DFT results

With r2SCAN ΔSCF on r2SCAN+rVV10 geometries, we obtain for an O atom (bonded to H and C, and to Al of the surface) of intact adsorbed EtOH on amorphous Al2O3 with 7.2 F per nm² (coverage 0.90 per nm²) (remark: its lab check passed, but had no case like this; one small patch, and a learned potential made the glass; the surface is metastable, as it has a lower form) a core-level O 1s binding energy (from the vacuum level of the adsorbate-free surface, calibrated to one measured line) of 541.07 eV, a core-level O 1s binding-energy shift (relative to the substrate's own line) of 3.35 eV, an initial-state part of the O 1s shift (relative to the substrate's own line) of 2.25 eV and a final-state (screening) part of the O 1s shift (relative to the substrate's own line) of 1.10 eV.

Calculations on an O atom (in C6H18N3O3Sn; bonded to H and O; donating an H bond to O) of the adsorbed product of the step O-Sn(NMe2)3* + O3 → O-Sn(NMe2)2(NMeCH2-OOOH)* (earlier: Sn(NMe2)4 binds at O-H and loses NMe2 as HNMe2) on (101) face of alpha-cristobalite SiO2 carrying 4.9 hydroxyls per square nanometre as single silanols (surface concentration Γ = 0.61 nm⁻²) with PBEsol ΔSCF on r2SCAN+rVV10 geometries (remark: its lab check passed, but had no case like this; the product may have lower forms; less sure, as electrons probably drifted into a level that the hole pulls down) yield a core-level O 1s binding energy (from the vacuum level of the adsorbate-free surface, calibrated to one measured line) of 539.30 eV and a core-level O 1s binding-energy shift (relative to the substrate's own line) of 1.36 eV.

With HSE06 ΔSCF on r2SCAN+rVV10 geometries, we obtain for a surface O atom (bonded to H and 2 Hf; 0.1 Å above the adsorbate-free surface's top heavy atom) beside reacted H2S (split into SH (on Hf) and H (on O)) on bare m-HfO2(-111) surface (surface concentration Γ = 0.76 nm⁻²) (remark: its lab check passed, but had no case like this; other products may be lower) a core-level O 1s binding energy (from the vacuum level of the adsorbate-free surface, calibrated to one measured line) of 537.03 eV and a core-level O 1s binding-energy shift (relative to the substrate's own line) of 1.54 eV.

Calculations on an O atom (in ClMoO2; bonded to Mo, and to Rh of the surface; one of 2 alike) of the adsorbed product of the step MoO2Cl2 → MoO2Cl* + Cl* on uncovered (111) face of rhodium (surface concentration Γ = 1.01 nm⁻²) with RPBE ΔSCF on r2SCAN+rVV10 geometries (remark: its lab check passed, but had no case like this; the product may have lower forms) yield a core-level O 1s binding energy (from the Fermi level, calibrated to one measured line) of 529.94 eV.

With r2SCAN ΔSCF on r2SCAN+rVV10 geometries, we obtain for a surface O atom (bonded to Ga and In, and to Si of the adsorbate; 0.1 Å below the adsorbate-free surface's top heavy atom) beside intact adsorbed trisilylamine on pristine surface of amorphous InGaZnO4 (surface concentration Γ = 0.86 nm⁻²) (remark: its lab check passed, but had no case like this; one small patch, and a learned potential made the glass; at best metastable, as a reacted form is lower) a core-level O 1s binding energy (from the vacuum level of the adsorbate-free surface, calibrated to one measured line) of 536.91 eV, a core-level O 1s binding-energy shift (relative to the substrate's own line) of 0.87 eV, an initial-state part of the O 1s shift (relative to the substrate's own line) of 0.49 eV and a final-state (screening) part of the O 1s shift (relative to the substrate's own line) of 0.38 eV.